ωB97M-V//ωB97X-D3(BJ) predicts that the gas-phase dissociation MoO(acac)2⁺ → Mo(acac)2⁺ + O (acac: acetylacetonato) (remark: not checked against measurements; far from the other functionals) has an E_diss at 0 K of 6.31 eV.
ωB97M-V//ωB97X-D3(BJ) predicts that bond cleavage in gaseous CFBr2I⁻ yielding CFBr2⁻ and a neutral I atom (remark: not checked against measurements) has an E_diss at 0 K of 1.16 eV.
ωB97M-V//ωB97X-D3(BJ) gives the gas-phase dissociation MgH(vinyl)⁺ → Mg(vinyl)⁺ + H (remark: not checked against measurements) an E_diss at 0 K of 1.12 eV.
ωB97M-V//ωB97X-D3(BJ) predicts that the gas-phase dissociation Ga(OAc)2⁺ → Ga(OAc) + OAc⁺ (rearranged) (remark: not checked against measurements) has an E_diss at 0 K of 3.49 eV.
ωB97M-V//ωB97X-D3(BJ) predicts that loss of neutral SH from AlCl(SH)⁻ to form AlCl⁻ in the gas phase (remark: not checked against measurements) has an E_diss at 0 K of 4.06 eV.
ωB97M-V//ωB97X-D3(BJ) gives WCl5(NCO)⁺ → NCO⁺ + WCl5 (gas phase) (remark: not checked against measurements; far from the other functionals) an E_diss at 0 K of 4.01 eV.
ωB97M-V//ωB97X-D3(BJ) gives loss of H⁻ from gaseous MoHCl4⁻ to give MoCl4 (remark: not checked against measurements) an E_diss at 0 K of 4.16 eV.
ωB97M-V//ωB97X-D3(BJ) predicts that bond cleavage in gaseous Si(SiCl3)Cl⁻ yielding Si(SiCl3)⁻ and a neutral Cl atom (remark: not checked against measurements) has an E_diss at 0 K of 4.17 eV.
ωB97M-V//ωB97X-D3(BJ) predicts that the unimolecular decomposition of gaseous Co(C2H4)⁻ to C2H4 and the atomic anion Co⁻ (remark: not checked against measurements; a ground state's spin is unsure; spin-contaminated) has an E_diss at 0 K of 0.18 eV.
ωB97M-V//ωB97X-D3(BJ) gives Cl⁺ loss from the rearranged gas-phase NiCl2(C2H4)⁺ ion to give NiCl(C2H4) (remark: not checked against measurements) an E_diss at 0 K of 6.27 eV.
ωB97M-V//ωB97X-D3(BJ) predicts that the gas-phase dissociation HfF4(PMe3)⁺ → HfF4⁺ + PMe3 (remark: not checked against measurements) has an E_diss at 0 K of 6.42 eV.
ωB97M-V//ωB97X-D3(BJ) gives the unimolecular decomposition of the free IrF2Cl2 cation to Cl + IrF2Cl⁺ (remark: not checked against measurements; a ground state's spin is unsure) an E_diss at 0 K of 2.21 eV.